B1 MgO, Li-B pair (Li_{Mg}–B_{Mg}), charge +1, spin 1/2, about Cs symmetry, nucleus: Li with 6 O at 1.99 to 2.26 Å and 1 B at 2.44 Å, part of the defect, 3.85 Å from the atom with the most spin by DD-PBE0 on HSE06 geometries (remark: HSE06, which gave the structure, may spread the hole too far) => a_iso(⁷Li) -0.10 MHz, ⁷Li dipolar hyperfine coupling T (A∥ = a_iso + 2T) 0.48 MHz, ⁷Li quadrupolar coupling constant CQ -0.08 MHz, local spin population from Voronoi analysis 0.000 electrons